{"formula": "Ba2P7I", "sg": "P2_1/m, No. 11", "xc": "r2SCAN+rVV10", "average net Bader charge per Ba atom [e]": 1.46, "average net Bader charge per P atom [e]": -0.31, "average net Bader charge per I atom [e]": -0.72}
{"formula": "Cu2MgSbSe4", "sg": "I-42m, No. 121", "xc": "r2SCAN+rVV10", "imaginary part of the dielectric constant due to interband transitions at 3 eV": 8.5, "imaginary part of the dielectric constant due to interband transitions at 5 eV": 6.6}
{"formula": "Li2SrSiO4", "sg": "I-42m", "xc": "HSE06", "calculated minimum direct band gap [eV]": 7.41, "calculated band gap including spin-orbit coupling [eV]": 6.94}
{"formula": "C9H9BrN2O4", "sg": "P-1, No. 2", "xc": "r2SCAN+rVV10", "modulus of rigidity (G) [GPa]": 3.5, "Young's modulus [GPa]": 9.8, "lateral contraction ratio ν": 0.38, "density ρ [g/cm3]": 1.87, "bulk modulus [GPa]": 10.2, "universal anisotropy index A^U": 8.8}
{"formula": "YCo2Zn4", "sg": "I4/mmm", "xc": "r2SCAN", "yttrium 4d occupation number per atom": 3.0, "occupied Y 4d band center relative to the Fermi level [eV]": -2.61, "cobalt 3d occupation number per atom": 7.9, "occupied Co 3d band center relative to the Fermi level [eV]": -2.27, "zinc 3d occupation number per atom": 9.9, "occupied Zn 3d band center relative to the Fermi level [eV]": -7.49}
{"formula": "Pd2AuSn2 intermetallic", "sg": "P3m1, No. 156", "xc": "r2SCAN", "atomic volume [Å3/atom]": 19.5}
{"formula": "hafnium tungsten silicide (Hf2WSi2)", "sg": "P4/mbm, No. 127", "xc": "r2SCAN", "atomic volume [Å3/atom]": 16.5}
{"formula": "europium magnesium fluoride (EuMgF4)", "sg": "Cmcm, No. 63", "xc": "r2SCAN", "E(VB) − E(VB−1) in the spin channel of the valence-band maximum [eV]": 0.00}
{"formula": "V2Rh3Pt3", "sg": "P-6m2", "xc": "r2SCAN", "vanadium 3d occupation number per atom": 3.8, "occupied V 3d band center relative to the Fermi level [eV]": -2.46, "rhodium 4d occupation number per atom": 8.2, "occupied Rh 4d band center relative to the Fermi level [eV]": -3.08, "platinum 5d occupation number per atom": 8.8, "occupied Pt 5d band center relative to the Fermi level [eV]": -4.32}
{"formula": "C4H8Cl2O2Sn", "sg": "P2_1/c, No. 14", "xc": "r2SCAN+rVV10", "stiffness coefficient c46 [GPa]": 3.1}
{"formula": "Zr2Co3Ge2", "sg": "R3m", "xc": "r2SCAN", "ΔHf [eV per atom]": -0.48}
{"formula": "praseodymium aluminum germanide (PrAlGe)", "sg": "I4_1md, No. 109", "xc": "r2SCAN", "germanium 4p occupation number per atom": 3.0, "occupied Ge 4p band center relative to the Fermi level [eV]": -3.38}